Calculated properties

formula & case & theory & remark & enthalpy of mixing from the two-dimensional end members HfSn$_3$S$_8$ and HfSn$_3$Te$_8$ of the same structure type [meV atom⁻¹] \\
\hline
HfSn$_3$Te$_4$S$_4$ & 2D form & DFT-LDA & doubtful: it includes the strain energy of another functional's geometry & 0.758 \\